DFT results

With r²SCAN with a full core hole, we obtain for an O atom (neighbours Ga at 1.84 Å (which has 4 O), Zn at 1.90 Å (4 O), Zn at 1.91 Å (4 O); 3.25 Å from the defect) at an O vacancy (charge 0; the missing O was bonded to 2 In and 1 Ga; nearest metals In at 1.3 Å, In at 1.8 Å, Ga at 2.9 Å, Zn at 3.3 Å and Zn at 3.5 Å) in amorphous In-Ga-Zn oxide (In:Ga:Zn = 1:3:2) (1 eV broadening, energy scale calibrated to ZnO's measured peak) (remark: such values missed their lab check; a learned potential made the glass) an onset of the O K-edge absorption (where the cross-section reaches 0.25 Mb) of 532.67 eV, a centroid of the O K-edge absorption (over 528 to 548 eV) of 538.82 eV, a peak energy of the O K-edge absorption (1st of 3 peaks) of 535.1 eV, a peak energy of the O K-edge absorption (2nd of 3 peaks) of 537.9 eV and a peak energy of the O K-edge absorption (3rd of 3 peaks) of 543.6 eV.
Calculations on Sr on Hf's site next to interstitial H in monoclinic HfO2 (P21/c) (in its lowest form at each charge) with HSE (remark: not checked against measurements) yield a relaxation volume (charge -1, Fermi level at the valence band top) of 13.7 Å³, a relaxation volume (charge -1, Fermi level at the conduction band bottom) of 13.7 Å³, a slope of the formation energy with tensile biaxial strain in the (001) plane (charge -1, Fermi level at the valence band top) of -313 meV/% and a slope of the formation energy with tensile strain under uniaxial stress along [100] (charge -1, Fermi level at the valence band top) of -129 meV/%.